Simulation summary

LiSr3In in Cmcm by r2SCAN+rVV10, for the best-conducting or the mean polarisation (remark: above a zero of ε1 at 0.85 eV that is too damped to count) → lowest plasmon energy for the electric field along the most conductive direction or averaged over directions 9.17 eV